| formula | case | theory | remark | result |
|---|---|---|---|---|
| O vacancy in a stack of monoclinic HfO2(001) sandwiched between TiN(111) electrodes | site coordinated to 1 Hf and 3 Ti, 0.9 Å from the electrode's surface plane at interface 2, 6.3×10¹³ cm⁻² | PBEsol | one site in one model | number of Bader electrons that the electrode gains from the defect 0.79 |
| Cl-substituted O site in an a-HfO2 layer stack contacted by Ti3AlC(001) electrodes | site coordinated to 1 Al and 2 Hf, 1.9 Å from the electrode's surface plane at interface 1, 7.2×10¹³ cm⁻² | LAK | one site in one model | number of Bader electrons that the electrode gains from the defect 0.20; Bader charge of the Cl atom -0.89 e |
| C on O's site in a stack of amorphous Al2O3 between Mo(110) electrodes with 6.2 more O per nm² | 0.9 Å from the electrode's outer plane at interface 1, at a site bonded to 1 Al + 3 Mo, 8.9×10¹³ per cm² | PBEsol | one site in one model; the defect moves or rebonds away from this site; includes another atom's leaving its site | number of Bader electrons that the electrode gains from the defect -0.30; Bader charge of the C atom -1.71 e |
| substitutional F_O in a TiN(111)/o-Hf0.5Zr0.5O2/TiN(111) stack | site coordinated to 2 Hf and 3 Ti, 1.4 Å from the electrode's surface plane at interface 2, 6.3×10¹³ cm⁻² | HSE06 | one site in one model; the defect moves or rebonds away from this site; run without spin | number of Bader electrons that the electrode gains from the defect 0.30; Bader charge of the F atom -0.88 e |
| F_O in the W(110)/a-HfO2/W(110) stack with 6.2 excess O per nm² | site coordinated to 1 Hf and 2 W, 1.6 Å from the electrode's surface plane at interface 1, 8.8×10¹³ cm⁻² | HSE06 | one site in one model | number of Bader electrons that the electrode gains from the defect 0.49; Bader charge of the F atom -0.81 e |
| N-substituted O site in an a-ZrO2 layer stack contacted by TiN(001) electrodes | site coordinated to 1 Ti and 3 Zr, 2.1 Å from the electrode's surface plane at interface 1, 8.6×10¹³ cm⁻² | PBEsol | one site in one model; includes another atom's leaving its site | number of Bader electrons that the electrode gains from the defect 0.20; Bader charge of the N atom -1.61 e |
| interstitial hydrogen in an a-SiO2 stack contacted on both sides by TaN(001) electrodes, with an O excess of 4.0 nm⁻² | 8.2 Å from the electrode's outer plane at interface 1, in the amorphous SiO2, 8.0×10¹³ per cm² | HSE06 | one site in one model | number of Bader electrons that the electrode gains from the defect -0.64; length of the H atom's shortest bond, to Si 1.47 Å; Bader charge of the H atom -0.68 e |
| interstitial N in a stack of monoclinic HfO2(001) between TaN(001) electrodes | 2.2 Å from the electrode's outer plane at interface 1, 7.5×10¹³ per cm² | PBEsol | one site in one model; includes another atom's leaving its site | number of Bader electrons that the electrode gains from the defect -0.14; Bader charge of the N atom -1.59 e |
| La on Si's site in a stack of amorphous SiO2 between TiN(001) electrodes with 1.7 more O per nm² | 2.9 Å from the electrode's outer plane at interface 1, at a site bonded to 1 N + 3 O, 8.6×10¹³ per cm² | LAK | one site in one model; the defect moves or rebonds away from this site | number of Bader electrons that the electrode gains from the defect -0.74; Bader charge of the La atom 2.15 e |
| N substituting for O in a stack of monoclinic HfO2(010) sandwiched between Mo(110) electrodes with 5.6 extra O atoms/nm² | site coordinated to 2 Hf and 1 Mo, 1.7 Å from the electrode's surface plane at interface 1, 9.4×10¹³ cm⁻² | LAK | one site in one model | number of Bader electrons that the electrode gains from the defect -0.31; Bader charge of the N atom -1.57 e |
| interstitial O in a stack of orthorhombic Hf0.5Zr0.5O2 between W(001) electrodes | 6.6 Å from the electrode's outer plane at interface 1, in the orthorhombic Hf0.5Zr0.5O2, 7.5×10¹³ per cm² | r²SCAN | one site in one model; the defect moves or rebonds away from this site | number of Bader electrons that the electrode gains from the defect -0.89; Bader charge of the O atom -1.39 e; length of the O atom's shortest bond, to Hf 2.13 Å |
| O vacancy in TiN(001)/a-Al2O3/TiN(001) | in a-Al2O3, 3.5 Å from the outermost atomic plane of the electrode at interface 2, coordinated by 3 Al, 8.6×10¹³ cm⁻² | r²SCAN | one site in one model; unstable Bader basins | number of Bader electrons that the electrode gains from the defect 0.00 |
| interstitial O in a stack with an a-HfO2 dielectric and Ru(0001) top and bottom electrodes | 1.5 Å from the terminating plane of the electrode at interface 2, density per area 10.5×10¹³ cm⁻² | PBEsol | one site in one model | number of Bader electrons that the electrode gains from the defect -0.91; Bader charge of the O atom -1.16 e |
| oxygen interstitial in an amorphous Al2O3 capacitor stack with TaN(001) electrodes and 4.8 additional O atoms per nm² | 1.7 Å from the terminating plane of the electrode at interface 1, density per area 8.0×10¹³ cm⁻² | r²SCAN | one site in one model | number of Bader electrons that the electrode gains from the defect -1.02; length of the O atom's shortest bond, to Al 1.84 Å; Bader charge of the O atom -1.35 e |
| interstitial H in a stack with an a-SiO2 dielectric and Pt(111) top and bottom electrodes | 1.7 Å from the terminating plane of the electrode at interface 1, density per area 9.9×10¹³ cm⁻² | LAK | one site in one model; run without spin | number of Bader electrons that the electrode gains from the defect 0.00; Bader charge of the H atom 0.01 e |
| extra O atom at an interstitial site in a stack of amorphous Ta2O5 between TiN(001) electrodes | 1.9 Å from the terminating plane of the electrode at interface 1, density per area 8.6×10¹³ cm⁻² | HSE06 | one site in one model; the defect moves or rebonds away from this site | number of Bader electrons that the electrode gains from the defect -0.74; Bader charge of the O atom -1.27 e |
| Al substituting for Si in a stack of amorphous SiO2 sandwiched between Ru(0001) electrodes, with 1.1 nm⁻² of excess O | in a-SiO2, 5.0 Å from the outermost atomic plane of the electrode at interface 1, coordinated by 4 O, 10.5×10¹³ cm⁻² | HSE06 | one site in one model; includes another atom's leaving its site; run without spin | number of Bader electrons that the electrode gains from the defect -0.67; length of the Al atom's shortest bond, to O 1.68 Å; Bader charge of the Al atom 2.57 e |
| N on O's site in a stack of amorphous HfO2 and amorphous SiO2 between TiN(001) electrodes with 1.7 more O per nm² | 2.0 Å from the electrode's outer plane at interface 1 (with the amorphous HfO2), at a site bonded to 2 Hf + 1 Ti, 8.6×10¹³ per cm² | HSE06 | one site in one model | number of Bader electrons that the electrode gains from the defect -0.35; Bader charge of the N atom -1.62 e |
| O_i in a stack of amorphous SiO2 between W(110) electrodes at 1.8 excess O per square nanometre | 1.2 Å from the terminating plane of the electrode at interface 1, density per area 8.8×10¹³ cm⁻² | r²SCAN | one site in one model | number of Bader electrons that the electrode gains from the defect -1.08; length of the O atom's shortest bond, to W 1.99 Å; Bader charge of the O atom -1.17 e |
| La substituting for Al in a stack of amorphous Al2O3 sandwiched between W(110) electrodes, with 6.2 nm⁻² of excess O | 2.9 Å from the outer electrode plane, interface 1, nearest neighbours 4 O, 8.8×10¹³ per cm² | r²SCAN | one site in one model | number of Bader electrons that the electrode gains from the defect 0.26; length of the La atom's shortest bond, to O 2.22 Å; Bader charge of the La atom 2.11 e |